First-principles data

| Crystal | System | Functional | Remark | Result |
|---|---|---|---|---|
| wurtzite GaN with Lu on 25% of the cation sites | stress-free, one quasi-random Ga36Lu12N48 cell, uniform polarization reversal through the layered hexagonal structure | HSE06 on r2SCAN+rVV10 geometries | not checked against measurements | energy barrier for polarization reversal 306.0 meV per formula unit |
| Y,F-codoped polar orthorhombic HfO<sub>2</sub> (Pca2₁) with Y on 3.12% of cation sites and F on 1.56% of anion sites | stress-free, one quasi-random Hf31YO63F cell, uniform polarization reversal through the tetragonal structure | DFT (LDA) | not checked against measurements | energy barrier for polarization reversal 75.3 meV per formula unit; E<sub>reversed</sub> − E<sub>initial</sub> (dopants fixed in place) 3.2 meV per formula unit; c-axis spontaneous polarization, half the polarization change on switching 54.9 μC cm⁻² |
| polar orthorhombic (Pca21) HfO2 with uncompensated vacancies on 3.12% of the O sites | stress-free, Hf32O62 cell, uniform polarization reversal with oxygen crossing the cation planes, through Pbcm | DFT (LDA) | not checked against measurements | energy barrier for polarization reversal 137.1 meV per formula unit; E<sub>reversed</sub> − E<sub>initial</sub> (dopants fixed in place) 0.0 meV per formula unit; c-axis spontaneous polarization, half the polarization change on switching 66.0 μC cm⁻² |
| polar o-phase of ZrO<sub>2</sub> (Pca2₁) | (111) film at -3% biaxial strain, lowest unconstrained path found for polarization reversal in 32 formula units | r2SCAN+rVV10 | not checked against measurements; the path passes a structure below both polar states | energy barrier for polarization reversal 15.6 meV per formula unit |
| polar orthorhombic (Pca21) Hf0.5Zr0.5O2 with C on 3.12% of the cation sites | stress-free, one quasi-random Zr16Hf15CO64 cell, uniform polarization reversal with the polar and spacer layers swapping roles | DFT-r2SCAN | not checked against measurements | energy barrier for polarization reversal 75.8 meV per formula unit; E<sub>reversed</sub> − E<sub>initial</sub> (dopants fixed in place) 52.6 meV per formula unit; c-axis spontaneous polarization, half the polarization change on switching 45.1 μC cm⁻² |
| polar orthorhombic (Pca21) ZrO2 with Mg on 3.12% of the cation sites and compensating vacancies on 1.56% of the O sites | stress-free, one quasi-random Zr31MgO63 cell, uniform polarization reversal with oxygen crossing the cation planes, through Pbcm | DFT-PBEsol | not checked against measurements | energy barrier for polarization reversal 129.3 meV per formula unit; E<sub>reversed</sub> − E<sub>initial</sub> (dopants fixed in place) 0.0 meV per formula unit; c-axis spontaneous polarization, half the polarization change on switching 65.4 μC cm⁻² |
| polar orthorhombic (Pca21) ZrO2 with Sc on 6.25% of the cation sites, compensating vacancies on 1.56% of the O sites and uncompensated vacancies on 1.56% of the O sites | stress-free, one quasi-random Zr30Sc2O62 cell, uniform polarization reversal through the tetragonal structure | HSE06 on r2SCAN+rVV10 geometries | not checked against measurements | energy barrier for polarization reversal 36.1 meV per formula unit |
| Hf<sub>0.5</sub>Zr<sub>0.5</sub>O<sub>2</sub>:Al (Pca2₁, 6.25% cation-site substitution, 1.56% of O sites vacant for charge balance) | (001) film at -1% biaxial strain, one quasi-random Hf15Zr15Al2O63 cell, uniform polarization reversal through the tetragonal structure | r2SCAN+rVV10 | not checked against measurements; the tetragonal structure is distorted | energy barrier for polarization reversal 57.0 meV per formula unit; E<sub>reversed</sub> − E<sub>initial</sub> (dopants fixed in place) 41.2 meV per formula unit; c-axis spontaneous polarization, half the polarization change on switching 47.6 μC cm⁻² |